First-principles data

[ωB97M-V/SMD//B3LYP-D4] second intermediate in the aqueous cleavage of the Ge-Ge bond of Ge(GeH3)(OH)2-GeH3 (a cluster model of germanium) by OH⁻, 2 further explicit waters, etchant at 1 mol/L, associative path; at this point: with the bond broken and a new group on the center: net atomic charge of the germanium centre from intrinsic atomic orbitals = 1.34 e, partial charge on the leaving germanium from intrinsic atomic orbital analysis = -0.39 e